Calculated properties

PBE0-D3(BJ)//ωB97X-D3(BJ) run on gas-phase dissociation PMe2(SiMe3) → PMe2 + SiMe3 (remark: not checked against measurements) finished: bond dissociation energy (BDE) at 0 K = 2.96 eV
CCSD(T)//ωB97X-D3(BJ) run on the gas-phase dissociation ZnEt2(AsH3) → ZnEt2 + AsH3 (remark: not checked against measurements) finished: bond dissociation energy (BDE) at 0 K = 0.09 eV
CCSD(T)//ωB97X-D3(BJ) run on the gas-phase dissociation Co(allyl)(CO)2 → Co(CO)2 + allyl (remark: not checked against measurements; some of this molecule's thresholds have a large triples correction) finished: bond dissociation energy (BDE) at 0 K = 3.09 eV
CCSD(T)//ωB97X-D3(BJ) run on gas-phase dissociation HfCl2(NEtMe) → HfCl(NEtMe) + Cl (remark: not checked against measurements; the spin-orbit correction may lower a closed shell slightly too much) finished: bond dissociation energy (BDE) at 0 K = 5.04 eV
r²SCAN-D4//ωB97X-D3(BJ) run on gas-phase dissociation Te(NEtMe)2 → Te(NEtMe) + NEtMe (remark: not checked against measurements) finished: bond dissociation energy (BDE) at 0 K = 1.44 eV
B2GP-PLYP-D3(BJ)//ωB97X-D3(BJ) run on gas-phase dissociation Co(vtms)(CO)2(NO) → Co(CO)2(NO) + SiMe3(vinyl), vtms: vinyltrimethylsilane (remark: not checked against measurements) finished: bond dissociation energy (BDE) at 0 K = 1.37 eV
ωB97M-V//ωB97X-D3(BJ) run on Co(CF3)(CO)4 → Co(CF3)(CO)3 + CO (gas phase) (remark: not checked against measurements; a ground state's spin is unsure) finished: bond dissociation energy (BDE) at 0 K = 1.19 eV
B2GP-PLYP-D3(BJ)//ωB97X-D3(BJ) run on gas-phase dissociation CoCp(C2Me2)(CO) → Co(C2Me2)(CO) + Cp, C2Me2: 2-butyne (remark: not checked against measurements; the double hybrid and the other functionals disagree; spin-contaminated; an electronic state is unsure) finished: bond dissociation energy (BDE) at 0 K = 4.77 eV